Ga5P3Te2S (Pmm2) by DFT-r2SCAN => gallium phonon band centre 173 1/cm, phosphorus phonon band centre 307 1/cm, tellurium phonon band centre 118 1/cm, sulfur phonon band centre 226 1/cm
NH4MnPO4·H2O (Pmn21) by r2SCAN+U+rVV10 => upper-bound estimate of the polarization reversal barrier E_b 228 meV per atom, upper bound on the polar well depth 228 meV per atom, upper bound on the theoretical polarization switching field 103 MV/cm, energy of the nonpolar reference structure relative to the polar phase 228 meV per atom
GdTlS2 (R-3m) by r2SCAN+rVV10 => specific heat at constant volume at 298 K 0.223 J g⁻¹ K⁻¹
Ba3In2O5Cl2 (I4/mmm) by DFT-r2SCAN => ω_LO,max 729 1/cm
Pb2CuB2O6 (P2_1/c) by r2SCAN and HSE06 => frequency ω of the strongest infrared-active mode 1257 1/cm, intensity of the strongest IR band 2891 km/mol, combined IR intensity of all vibrational modes 9042 km/mol, ω_LO,max 1354 1/cm
BaP10 (Cmc2_1), absolute temperature 300 K by DFT-r2SCAN => a-axis phonon thermal conductivity κ_ph 4.7 W m⁻¹ K⁻¹, LTC along the b-axis 0.76 W m⁻¹ K⁻¹, phonon thermal conductivity parallel to c 1.8 W m⁻¹ K⁻¹
CaSr2Se3 (Immm) by DFT-HSE06 => ion-clamped dielectric constant 4.78, refr. index 2.19, optical birefringence 0.001, sub-bandgap reflectance 0.139, electronic polarizability α_e 23.1 Å³ per formula unit
BaHCl (P4/nmm), holes by HSE06+SOC => S (900 K, doping 1e+18 cm⁻³) 805 uV/K, S (900 K, doping 1e+19 cm⁻³) 607 uV/K, S (900 K, doping 1e+20 cm⁻³) 409 uV/K, S (900 K, doping 1e+21 cm⁻³) 214 uV/K
Al3O7P (R3m), holes by r2SCAN+SOC => maximum power factor divided by relaxation time at 300 K 21 ×10¹⁰ W/(m K² s), maximum power factor divided by relaxation time at 600 K 37 ×10¹⁰ W/(m K² s), maximum power factor divided by relaxation time at 900 K 41 ×10¹⁰ W/(m K² s)
Cu6BiO8 (Fm-3m) by DFT-r2SCAN => magnetization M 0.00 Bohr magnetons per atom
Sr2Si5N8 (Pmn21), electrons by r2SCAN+SOC => S (300 K, doping 1e+18 cm⁻³) -612 uV/K, S (300 K, doping 1e+19 cm⁻³) -415 uV/K, S (300 K, doping 1e+20 cm⁻³) -227 uV/K, S (300 K, doping 1e+21 cm⁻³) -75 uV/K
VY2O5 (C2/c) by r2SCAN+U => pressure coefficient dω/dp of the highest optical phonon 5.4 cm-1/GPa, Grüneisen parameter of the highest-frequency mode 0.62, K 93 GPa
beta-WO3 (Pbcn), electrons by HSE06+SOC => S (600 K, doping 1e+18 cm⁻³) -596 uV/K, S (600 K, doping 1e+19 cm⁻³) -399 uV/K, S (600 K, doping 1e+20 cm⁻³) -208 uV/K, S (600 K, doping 1e+21 cm⁻³) -54 uV/K
BiRb3O3 (P2_13) by DFT-r2SCAN => ion-clamped dielectric constant 3.07, vibrational part of the static dielectric constant 4.45, refr. index 1.75, optical birefringence 0.000, sub-bandgap reflectance 0.075, electronic polarizability α_e 16.5 Å³ per formula unit
SrLiPO4 (P6_1), absolute temperature 600 K by DFT-r2SCAN => a-axis phonon thermal conductivity κ_ph 1.1 W m⁻¹ K⁻¹, LTC along the b-axis 1.1 W m⁻¹ K⁻¹, phonon thermal conductivity parallel to c 1.3 W m⁻¹ K⁻¹
MoYN3 (Cmcm) by DFT-r2SCAN (remark: without LO-TO splitting) => ω_max(Γ) 940 1/cm